At the DD-PBE0 on HSE06 geometries level, a pair made of carbon replacing nitrogen and oxygen replacing nitrogen in h-BN (at the measured lattice, charge +1, spin 1/2, about Cs symmetry, nucleus: B with 2 N at 1.43 Å and 1 C at 1.52 Å, 1.52 Å from the atom with the most spin) shows an isotropic hyperfine parameter a for ¹¹B of -19.1 MHz, an A_dip(¹¹B) (A∥ = A_iso + 2A_dip) of -1.71 MHz, a nuclear quadrupole coupling constant of ¹¹B of 4.12 MHz and an atomic spin population (Voronoi partitioning) of 0.025 electrons.